At the vdW-DF-C09 level, B substituting for N in ZrN [P63/mmc] (under +0.8% of biaxial strain in the (0001) plane, 1 in 18) shows a mean density of states in a window of roughly ±0.4 eV centred on E_F of 0.282 states/eV per atom.
At the r2SCAN+rVV10 level, Janus PtSSe shows a mean density of states in a window of roughly ±0.4 eV centred on E_F of 0.155 states/eV per atom.